DFT results

| Formula | Symmetry | Functional | Result |
|---|---|---|---|
| Sr2Sn3O8 | P63mc | r2SCAN meta-GGA | electron mass (in the ab plane) 0.32 m_e; electron mass (along c) 0.49 m_e |
| AgIn(SeO3)2 | Pnma, #62 | r2SCAN meta-GGA | electron mass (along b) 0.49 m_e; electron mass (along c) 1.3 m_e; electron mass (along a) 1.4 m_e |
| C7H5AlCl2O2 | P-1, #2 | r2SCAN+rVV10 | electron mass (at 11° from the normal to the ab plane) 3.4 m_e; electron mass (at 7° from b) 9.0 m_e; electron mass (at 10° from a) 26 m_e |
| Eu2SiO3Cl2 | I4/m, #87 | r2SCAN meta-GGA | electron mass (in the ab plane) 0.57 m_e; electron mass (along c) 0.47 m_e |
| K2ErSbTe4 | P2/m, #10 | r2SCAN+rVV10 | electron mass (along b) 0.15 m_e; electron mass (at 3° from a) 0.29 m_e; electron mass (at 3° from the normal to the ab plane) 0.64 m_e |
| EuClF | P4/nmm | r2SCAN meta-GGA | electron mass (in the ab plane) 0.55 m_e; electron mass (along c) 1.1 m_e |
| NaTaBr6 | R-3, #148 | r2SCAN+rVV10 | electron mass (in the ab plane) 1.7 m_e; electron mass (along c) 4.9 m_e |
| CaMgSe2 | Cmcm, #63 | r2SCAN+rVV10 | electron mass (along a) 0.33 m_e; electron mass (along c) 0.43 m_e; electron mass (along b) 0.97 m_e |
| Na3Sr2PaS6 | C2/m, #12 | r2SCAN+rVV10 | electron mass (at 6° from a) 38 m_e; electron mass (along b) 45 m_e |
| TlBiO2 | C2/c | r2SCAN+rVV10 | electron mass (at 11° from the normal to the bc plane) 0.24 m_e; electron mass (at 11° from c) 0.38 m_e; electron mass (along b) 0.45 m_e |
| PtO2 | P63mc | r2SCAN+rVV10 | electron mass (in the ab plane) 0.88 m_e; electron mass (along c) 1.3 m_e |
| CsCoSbCl6 | P312 | r2SCAN+U+rVV10 | electron mass (in the ab plane) 20 m_e |
| CsFeIO6 | P312, #149 | r2SCAN meta-GGA | electron mass (in the ab plane) 3.2 m_e |
| C10H8MnO6 | C2/c, #15 | r2SCAN+rVV10 | electron mass (at 4° from the normal to the bc plane) 3.4 m_e; electron mass (at 4° from c) 13 m_e; electron mass (along b) 25 m_e |
| CaGaF5 | C2/c, #15 | r2SCAN meta-GGA | electron mass (along c) 0.59 m_e; electron mass (normal to the bc plane) 0.62 m_e; electron mass (along b) 0.62 m_e |
| CaSnTeO6 | P312, #149 | r2SCAN meta-GGA | electron mass (in the ab plane) 0.40 m_e; electron mass (along c) 0.55 m_e |
| Sr7Mn4O12 | P21/c | r2SCAN+U | electron mass (at 12° from a) 1.6 m_e; electron mass (at 12° from the normal to the ab plane) 2.9 m_e; electron mass (along b) 6.4 m_e |
| C12H14Cl4N2Pt | P-1 | r2SCAN+rVV10 | electron mass (at 11° from a) 2.1 m_e; electron mass (at 19° from b) 4.5 m_e; electron mass (at 18° from the normal to the ab plane) 10 m_e |
| fibrous red phosphorus (P) | - | r2SCAN+rVV10 | electron mass (at 29° from the normal to the ac plane) 0.55 m_e; electron mass (at 32° from the normal to the bc plane) 1.7 m_e; electron mass (at 35° from c) 5.2 m_e |
| NaSmGeO4 | Pnma | r2SCAN meta-GGA | electron mass (along a) 0.43 m_e; electron mass (along c) 0.46 m_e; electron mass (along b) 0.48 m_e |
| SrPb4Se5 | Immm, #71 | r2SCAN+rVV10 | electron mass (along a) 0.25 m_e; electron mass (along b) 0.27 m_e; electron mass (along c) 1.1 m_e |
| δ-aluminium oxide hydroxide | Pmn2_1, #31 | r2SCAN meta-GGA | electron mass (along a) 0.40 m_e; electron mass (along c) 0.40 m_e; electron mass (along b) 0.42 m_e |
| SnAs4Se7 | P-3m1, #164 | r2SCAN+rVV10 | electron mass (in the ab plane) 0.16 m_e; electron mass (along c) 1.7 m_e |
| C36H29N3O8 | P1, #1 | r2SCAN+rVV10 | electron mass (at 6° from [110]) 0.84 m_e; electron mass (at 5° from [1−10]) 2.0 m_e |
| TiVO4 | C2/m | r2SCAN+U | electron mass (along b) 7.3 m_e; electron mass (at 25° from the normal to the bc plane) 10 m_e; electron mass (at 25° from c) 16 m_e |
| NaCaB5O9 | P2_1/c, #14 | r2SCAN meta-GGA | electron mass (at 5° from c) 0.54 m_e; electron mass (along b) 0.69 m_e; electron mass (at 5° from the normal to the bc plane) 0.86 m_e |
| RbNpCl4 | C2/c, #15 | r2SCAN+rVV10 | electron mass (along c) 0.19 m_e; electron mass (normal to the bc plane) 8.7 m_e; electron mass (along b) 9.8 m_e |
| NaSmTe2 | R-3m | r2SCAN+rVV10 | electron mass (in the ab plane) 0.39 m_e; electron mass (along c) 0.58 m_e |
| Au3AsS3 | R3c, #161 | r2SCAN meta-GGA | electron mass (in the ab plane) 0.46 m_e; electron mass (along c) 0.34 m_e |
| Ag2Al2TeSe3 | C2, #5 | r2SCAN+rVV10 | electron mass (at 12° from the normal to the bc plane) 0.16 m_e; electron mass (along b) 0.17 m_e; electron mass (at 12° from c) 0.17 m_e |
| Mg2PuOsO8 | Cmmm, #65 | r2SCAN meta-GGA | electron mass (along b) 1.9 m_e; electron mass (along c) 3.2 m_e; electron mass (along a) 3.8 m_e |
| Ag3Mg(AsO4)2 | P1, #1 | r2SCAN meta-GGA | electron mass (at 14° from [1−10]) 2.3 m_e; electron mass (at 23° from [110]) 4.3 m_e; electron mass (at 17° from c) 12 m_e |